First-principles data

crystal & system & functional & remark & result \\
\hline
amorphous SiO$_2$ with 4.1 OH/nm² & reaction Mo(MeCp)(CO)2(NO) → Mo(MeCp)(CO)(NO)* + CO (Mo(MeCp)(CO)2(NO) = dicarbonyl(methylcyclopentadienyl)(nitrosyl)molybdenum) at a full inhibitor layer of bis(dimethylamino)dimethylsilane (bound by SiMe2(NMe2)2 + H* → SiC4H12N* + C2H7N; 2.1 per nm²), less one molecule per cell,, supercell area 1.45 nm², p$_{gas}$ = 10 Pa & transition-state theory on rev-vdW-DF2//r2SCAN+rVV10 & not checked against measurements; one patch of a glass that a learned potential made; the reference layer relaxed to a lower form; the slab has a lower form; with estimated vibrations & log10 of the rate constant from the adsorbed state in s⁻¹ at 250 °C -8.1 \\
clean (110) surface of tungsten & reaction [C4H9S]* + ZrCl4 → Cl* + [C4H9S]ZrCl3 at a full inhibitor layer of butanethiol (bound by BuSH → C4H9S* + ½ H2; 6.1 per nm²), supercell area 1.48 nm², p$_{gas}$ = 10 Pa & transition-state theory on optB88-vdW//r2SCAN+rVV10 & not checked against measurements; from a constrained structure, not a true saddle; the top may be a constrained point on the way into the layer; with estimated vibrations & log10 of the rate constant from the adsorbed state in s⁻¹ at 250 °C -27.3 \\
bare Ru(0001) & reaction [C7H7N]H* + Ru(EtCp)2 → [C7H7N]Ru(EtCp)* + EtCpH (Ru(EtCp)2 = bis(ethylcyclopentadienyl)ruthenium) at a full inhibitor layer of p-toluidine (bound by toluidine → C7H8N* + ½ H2; 1.9 per nm²), 1.57 nm² cell, gas at 10 Pa & transition-state theory on rev-vdW-DF2//r2SCAN+rVV10 & not checked against measurements; with estimated vibrations & log10 of the rate constant from the adsorbed state in s⁻¹ at 250 °C -12.1 \\
F-terminated amorphous HfO$_2$ (6.7 F nm⁻²) & reaction F* + MoO2Cl2 → MoO2FCl2* (bound by one of its O in the place of that F), supercell area 1.19 nm², p$_{gas}$ = 10 Pa & transition-state theory on ωB97M-V//r2SCAN+rVV10 & r2SCAN+rVV10 missed its lab check on sticking probabilities; a lower path may exist; includes a rearrangement of the surface; one patch of a glass that a learned potential made; the slab has a lower form; with estimated vibrations & log10 of the rate constant from the adsorbed state in s⁻¹ at 250 °C 1.9 \\
Mo native oxide, modeled as a-MoO$_3$ with 4.1 OH/nm² & reaction O-H* + Ru(cymene)(chd) → O-Ru(cymene)(chd·H)* (Ru(cymene)(chd) = (1,3-cyclohexadiene)(p-cymene)ruthenium), supercell area 1.46 nm², p$_{gas}$ = 10 Pa & transition-state theory on optB88-vdW//r2SCAN+rVV10 & r2SCAN+rVV10 missed its lab check on sticking probabilities; a lower path may exist; an upper limit; from a constrained structure, not a true saddle; one patch of a glass that a learned potential made; with estimated vibrations & log10 of the rate constant from the adsorbed state in s⁻¹ at 250 °C 0.9 \\
TiN(100) (clean surface) & reaction LaCp3 → La(C5H5)2* + C5H5* (LaCp3 = tris(cyclopentadienyl)lanthanum) at a full inhibitor layer of aniline (bound by aniline → C6H6N* + ½ H2; 4.5 per nm²), less one molecule per cell,, supercell area 1.78 nm², p$_{gas}$ = 10 Pa & transition-state theory on optB88-vdW//r2SCAN+rVV10 & not checked against measurements; from a constrained structure, not a true saddle; its electronic state is in doubt; the inhibitors move aside, over an unknown barrier; with estimated vibrations & log10 of the rate constant from the adsorbed state in s⁻¹ at 250 °C -38.3 \\
amorphous Al$_2$O$_3$ with 7.2 OH/nm² & reaction O-H* + MoCl5 → O-MoCl4* + HCl at a full inhibitor layer of octylphosphonic acid (bound by OctPO3H2 → OctPO3H2*; 4.5 per nm²), less one molecule per cell,, supercell area 1.11 nm², p$_{gas}$ = 10 Pa & transition-state theory on rev-vdW-DF2//r2SCAN+rVV10 & not checked against measurements; from a constrained structure, not a true saddle; one patch of a glass that a learned potential made; the reference layer relaxed to a lower form; the slab has a lower form; the true top may be higher; with estimated vibrations & log10 of the rate constant from the adsorbed state in s⁻¹ at 400 °C -0.1 \\
clean (111) surface of copper & reaction Ru(tmm)(CO)3 → Ru(tmm)(CO)2* + CO* (Ru(tmm)(CO)3 = tricarbonyl(trimethylenemethane)ruthenium) at a full inhibitor layer of isopropanol (bound by iPrOH → C3H7O* + ½ H2; 3.4 per nm²), supercell area 1.48 nm², p$_{gas}$ = 10 Pa & transition-state theory on rev-vdW-DF2//r2SCAN+rVV10 & not checked against measurements; from a constrained structure, not a true saddle; the inhibitors move aside, over an unknown barrier; the top may be a constrained point on the way into the layer; with estimated vibrations & log10 of the rate constant from the adsorbed state in s⁻¹ at 250 °C -2.7; log k$_b$ (base 10, backward reaction, s⁻¹) at 250 °C 8.7; log10 of the site-normalized forward reaction rate in s⁻¹ at 250 °C, treating the reaction as irreversible -13.1 \\
amorphous WO3 with 4.1 OH per nm² (a model of tungsten's native oxide), carrying the product of O-H* + RuCpEt(CO)2 → O-Ru(C5H5)(CO)2* + C2H6 & reaction Ru(C5H5)(CO)2* + H2 → RuH(CO)2* + CpH, supercell area 1.46 nm², p$_{gas}$ = 10 Pa & transition-state theory on ωB97M-V//r2SCAN+rVV10 & not checked against measurements; a lower path may exist; one patch of a glass that a learned potential made; the precursor's own reaction is doubtful & log10 of the rate constant from the adsorbed state in s⁻¹ at 250 °C -2.9 \\